Computed values

[r²SCAN] ScVPt6 in Fm-3m: maximum atomic magnetic moment μ_max = 1.67 μ_B, magnetisation μ0M = 0.11 T, absolute value of the spin polarization at EF = 44 %, ferromagnetic stabilization energy relative to the lowest competing magnetic order = 68 meV per magnetic atom
[r²SCAN] fluorite-type LaH2 in Fm-3m: D_calc = 5.15 g cm⁻³, decomposition energy ΔEd (compound minus competing phases) = -17 meV/atom, cohesive energy Ec = 3.60 eV/atom, DOS at the Fermi level = 0.30 per eV per atom [expt.: density = 5120 kg/m³]